Calculated properties

When MnF2 in P4/nbm is calculated with optB88-vdW, the net magnetization is 0.0 μB per atom.
When LiCoCl3 in Cmc2_1 (no spin) is calculated with PBEsol+SOC (remark: doubtful: it includes the strain energy of another functional's geometry), the E − E(FM start) is 931.7 meV per Co atom.
We ran BEEF-vdW on SrLi2InGe in I4mm and found that its enthalpy of formation is -0.4 eV atom⁻¹.
We ran SOGGA on Ni5AgIn9 in P31m (+2% biaxial strain in the (0001) plane, other dimensions held) and found that its N(E) within ~0.4 eV of EF is 0.339 states/eV per atom.
When Ba2SnSTe2Se in Immm is calculated with HSE06 (remark: doubtful: it includes the strain energy of another functional's geometry), the enthalpy of formation is -1.3 eV atom⁻¹.
When W3MoSi2 in Fmm2 (+1% uniaxial strain along [100]) is calculated with PBEsol, the N(E) within ~0.2 eV of EF is 0.629 states/eV per atom, the E_strain is 1.480 meV per atom and the tension-positive uniaxial stress is 3.242 GPa.
We ran SCAN on Cs2GeCl2At2 in I4/mmm and found that its enthalpy of formation is -1.5 eV atom⁻¹.
We ran HSE06 on Mo3Ru2Cu3 in R32 and found that its enthalpy of formation is 0.3 eV atom⁻¹.
When CdPb3S3Se in R3m is calculated with SevenNet-l3i5 (machine-learned potential), the lowest optical phonon frequency at Γ (imaginary shown as negative) is 28.63 cm⁻¹.
When Al3BiTe2 in I4/mmm is calculated with PBEsol, the V/N is 25 Å³ per atom.
We ran PET-OMAD-S+D3(BJ) (machine-learned potential) on AgCuHgSiS4 in I-4 and found that its shear modulus (VRH average) is 21.18 GPa, its modulus of elasticity (Hill average) is 58.47 GPa, its stiffness matrix element C11 is 100.8 GPa, its stiffness matrix element C12 is 77.40 GPa, its stiffness matrix element C13 is 70.22 GPa and its stiffness matrix element C33 is 95.07 GPa.
When Al3Cu4 in I4/mmm is calculated with optPBE-vdW, the N(E) within ~0.2 eV of EF is 0.199 states/eV per atom.
When BaMgIn3 in I-4m2 (+1.5% uniaxial strain along [100]) is calculated with r2SCAN, the V/N is 30 Å³ per atom.
When WTiMo2Te8 in Imm2 is calculated with optPBE-vdW, the N(E) within ~0.4 eV of EF is 0.453 states/eV per atom.
When RuCo4NiIn2 in R-3m is calculated with r2SCAN, the enthalpy of formation is 0.1 eV atom⁻¹.
When BaPdS2 in Cmcm is calculated with HSE06, the lattice parameter a is 6.823 Å, the unit cell dimension b is 10.63 Å, the lattice constant c is 5.700 Å, the calculated density is 4.945 g/cc, the mean nearest-neighbour (NN) spacing is 2.557 Å and the shortest Ba–neighbor distance in the first coordination shell is 3.153 Å.